{"formula": "wurtzite GaN", "case": "defect pair of an In substitutional on Ga and a Fe substitutional on Ga, charge 0, spin 5/2, about Cs symmetry, nucleus: Ga with 4 N at 1.94 to 1.96 Å, 3.19 Å from the atom with the most spin, mean of 2 alike", "xc": "PBEsol on HSE06 geometries", "remark": "the sign means little, as η is near 1", "nuclear quadrupole coupling constant (NQCC) of gallium-69 [MHz]": -2.29}
{"formula": "β-Ga2O3", "sg": "C2/m", "case": "Os substitutional on Ga, charge +1, spin 1, on the Ga site with 6 O at a mean 2.00 Å, about Cs symmetry, nucleus: Ga with 4 O at 1.82 to 1.88 Å, 3.38 Å from the atom with the most spin, mean of 2 alike", "xc": "PBEsol on HSE06 geometries", "remark": "the sign means little, as η is near 1", "nuclear quadrupole coupling constant (NQCC) of gallium-69 [MHz]": -22.2}